compound & symmetry & functional & result \\
\hline
orthorhombic Al12 Ga2 Zn5 & Immm, no. 71 & r²SCAN & states at the Fermi level 0.35 per eV per atom \\
orthorhombic Ba3 Cl1 Ga1 Se4 & Pnma, no. 62 & r2SCAN+rVV10 & distance to the next valence band 0.00 eV \\
cubic Ba3 O6 W1 & Fm$\bar{3}$m, no. 225 & r²SCAN & calculated least direct gap with spin-orbit coupling 3.13 eV \\
CaAu3Ga & Pa-3 & r²SCAN & plasma frequency 2.59 eV; rms Fermi velocity 4.09 ×10⁵ m/s; resistivity times mean free path 31.8 ×10⁻¹⁶ Ω m² \\